DFT results

Crystal  Space group  Functional  Result
tetragonal Ti4Ni15Zn  P4/mmm  r²SCAN  Ti 3d projected DOS at the Fermi level (states/eV per Ti atom) 0.12; Ni 3d projected DOS at the Fermi level (states/eV per Ni atom) 0.26; Zn 3d projected DOS at the Fermi level (states/eV per Zn atom) 0.010
orthorhombic NaCe(CO3)2  Pmc21  r2SCAN+U  magnetic moment 0.10 μB per atom
orthorhombic strontium tetrahydroborate  Pbcn  r²SCAN  effective mass of electrons 1.10 mₑ
C21H15FO2S  P21  HSE06  theoretical direct gap Eg^dir 3.63 eV; theoretical energy gap including spin-orbit interaction 3.57 eV